DFT results

Ga2Co21B6 (Fm-3m, no. 225), at a temperature of 600 K by DFT (r2SCAN) => frequency below which heat is carried in 100 nm grains (50%) 71 cm-1, frequency below which heat is carried in 100 nm grains (90%) 211 cm-1
CoAgF6 (P-1, no. 2), at a temperature of 300 K by r²SCAN+U+rVV10 => frequency below which heat is carried in 100 nm grains (50%) 61 cm-1, frequency below which heat is carried in 100 nm grains (90%) 176 cm-1
ZnNaHP2O7 (P-1, no. 2), at a temperature of 300 K by DFT (r2SCAN) => frequency below which heat is carried in 100 nm grains (50%) 62 cm-1, frequency below which heat is carried in 100 nm grains (90%) 274 cm-1
Re2CoBa4O12 (R-3m, no. 166), at a temperature of 600 K by r²SCAN+U => frequency below which heat is carried in 100 nm grains (50%) 61 cm-1, frequency below which heat is carried in 100 nm grains (90%) 362 cm-1
Th2FeSe5 (C2/c, no. 15), at a temperature of 600 K by DFT (r2SCAN) => frequency below which heat is carried in 100 nm grains (50%) 36 cm-1, frequency below which heat is carried in 100 nm grains (90%) 98 cm-1
MoTaMnO6 (P4_2nm, no. 102), at a temperature of 300 K by r²SCAN+U => frequency below which heat is carried in 100 nm grains (50%) 89 cm-1, frequency below which heat is carried in 100 nm grains (90%) 253 cm-1
V3Mn2O8 (C2/m, no. 12), at a temperature of 600 K by r²SCAN+U => frequency below which heat is carried in 100 nm grains (50%) 82 cm-1, frequency below which heat is carried in 100 nm grains (90%) 288 cm-1
palladium sulfite (PdSO3) (P2_1/m, no. 11), at a temperature of 300 K by r²SCAN+rVV10 => frequency below which heat is carried in 100 nm grains (50%) 66 cm-1, frequency below which heat is carried in 100 nm grains (90%) 196 cm-1
FeOCl-type titanium nitride iodide, at a temperature of 600 K by r²SCAN+rVV10 => frequency below which heat is carried in 100 nm grains (50%) 89 cm-1, frequency below which heat is carried in 100 nm grains (90%) 518 cm-1
monoclinic ferric arsenate (P2_1/c, no. 14), at a temperature of 300 K by r²SCAN+U => frequency below which heat is carried in 100 nm grains (50%) 68 cm-1, frequency below which heat is carried in 100 nm grains (90%) 210 cm-1
TbVO4 (I41/amd), at 300 K by DFT (r2SCAN) => frequency below which heat is carried in 100 nm grains (50%) 75 cm-1, frequency below which heat is carried in 100 nm grains (90%) 283 cm-1
colquiriite-type GaCaLiF6, at a temperature of 300 K by DFT (r2SCAN) => frequency below which heat is carried in 100 nm grains (50%) 69 cm-1, frequency below which heat is carried in 100 nm grains (90%) 194 cm-1
PtK4As2 (R-3m, no. 166), at a temperature of 300 K by r²SCAN+rVV10 => frequency below which heat is carried in 100 nm grains (50%) 32 cm-1, frequency below which heat is carried in 100 nm grains (90%) 77 cm-1
TiBaN2 (P4/nmm, no. 129), at a temperature of 600 K by DFT (r2SCAN) => frequency below which heat is carried in 100 nm grains (50%) 97 cm-1, frequency below which heat is carried in 100 nm grains (90%) 488 cm-1
manganese phosphorus triselenide (MnPSe3) (C2/m, no. 12), at a temperature of 300 K by r²SCAN+rVV10 => frequency below which heat is carried in 100 nm grains (50%) 45 cm-1, frequency below which heat is carried in 100 nm grains (90%) 100 cm-1
Sn3SeS3 (P21/m), at 300 K by r²SCAN+rVV10 => frequency below which heat is carried in 100 nm grains (50%) 47 cm-1, frequency below which heat is carried in 100 nm grains (90%) 152 cm-1